Simulation summary

MACE-MPA-0 (machine-learned potential) predicts that Al3CuHf3Si2 in P-62m has a stiffness matrix element C44 of 114.4 GPa, an isotropic Poisson ratio (VRH) of 0.290, an aggregate compressional wave velocity VP of 5.403 km/s, an isotropic aggregate VS of 2.940 km/s and a θD^el of 385.6 K.

SevenNet-l3i5 (machine-learned potential) gives RuHf2N3 in I4/mmm a stiffness matrix element C44 of 24.46 GPa and an isotropic Poisson ratio (VRH) of 0.408.